## (110) surface of molybdenum with a 2×1 superstructure of oxygen in threefold hollows at half-monolayer coverage, surface Mo atom (bonded to O and 10 Mo, and to Cl of the adsorbate; 1.1 Å below the adsorbate-free surface's top heavy atom; one of 4 alike) beside reacted HfCl4 (split into Cl3Hf (on Mo and O) and Cl (on Mo)), areal coverage of 0.89 per square nanometer
r²SCAN ΔSCF on r²SCAN+rVV10 geometries results
remark: its lab check passed, but had no case like this; other products may be lower
Mo 3d5/2 core-level binding energy (CLBE, Fermi-level reference, aligned to one measured peak): 227.99 eV
Mo 3d5/2 relative binding energy (substrate line set to zero): 0.09 eV
initial-state contribution to the Mo 3d5/2 core-level shift relative to the substrate peak: 0.27 eV
relaxation contribution to the Mo 3d5/2 chemical shift with respect to the substrate peak: -0.18 eV